Computed values

We ran PBEsol on Al3 In1 Sb4 [P-43m] and found that its cell volume per atom is 30.5 Å³/atom.
When the O4 Si1 Sn1(100) surface [P-42<sub>1</sub>m] (4.5-Å-thick slab) is calculated with LDA (remark: doubtful: it includes the strain energy of another functional's geometry), the surface energy per unit area is 0.92 J/m^2.
We ran PBEsol on a neutral Bi vacancy in rhombohedral AgBiSe2 [R-3m] (28-atom cell, from the pure elements) and found that its E<sub>form</sub> is 1.47 eV.
When the (11-20) surface of Si2GeSn [R3m] (8.2 Å film, hydrogen-capped) is calculated with PBEsol, the valence band maximum below the vacuum level is 4.55 eV.
We ran r2SCAN on dicopper tin trisulfide [Cc] and found that its smallest interatomic separation is 2.287 angstrom.
When a neutral native Al interstitial (Al<sub>i</sub>) in Al9 Ba1 Fe2 [P6/mmm] (24-atom supercell, elemental reference states) is calculated with PBEsol, the E<sub>form</sub> is 1.38 eV.
When the (11-20) surface of GaAlAsSb [R3m] (6.3 Å film) is calculated with HSE06@PBE, the electron affinity χ is 4.57 eV.
We ran PBE+D3 on Hg substituting for Ga in In3GaSe3S [P3m1] (1 in 4) (remark: doubtful) and found that its total spin magnetic moment of the cell is 0.154 μB and its maximum spin magnetic moment on a single atom is 0.007 μB.